Simulation summary

gas-phase dissociation InMe(NHtBu) → In(NHtBu) + CH3 by r2SCAN-D4//ωB97X-D3(BJ) (remark: not checked against measurements) => bond strength (BDE, 0 K) 0.74 eV
F atom loss from gaseous GaHF₂ to form GaHF by CCSD(T)//ωB97X-D3(BJ) (remark: not checked against measurements) => bond strength (BDE, 0 K) 5.54 eV
the gas-phase dissociation ZrCl3(NCO) → ZrCl2(NCO) + Cl by PBE0-D3(BJ)//ωB97X-D3(BJ) (remark: not checked against measurements) => bond strength (BDE, 0 K) 4.92 eV
Br atom loss from gaseous SiBr₃ to form SiBr₂ by ωB97M-V//ωB97X-D3(BJ) (remark: not checked against measurements) => bond strength (BDE, 0 K) 1.99 eV
gas-phase dissociation Si(allyl)Cl3 → SiCl3 + allyl by r2SCAN-D4//ωB97X-D3(BJ) (remark: not checked against measurements) => bond strength (BDE, 0 K) 2.89 eV
Cl atom loss from gaseous AlCl(OH₂) to form Al(OH₂) by CCSD(T)//ωB97X-D3(BJ) (remark: not checked against measurements; a structure keeps a stray imaginary mode) => bond strength (BDE, 0 K) 5.13 eV
gas-phase dissociation SiCl3(dmae) → SiCl2(dmae) + Cl, dmae: 2-dimethylaminoethoxo by r2SCAN-D4//ωB97X-D3(BJ) (remark: not checked against measurements) => bond strength (BDE, 0 K) 4.36 eV
the gas-phase dissociation GaMe3(PMe3) → GaMe2(PMe3) + CH3 by ωB97M-V//ωB97X-D3(BJ) (remark: not checked against measurements) => bond strength (BDE, 0 K) 3.27 eV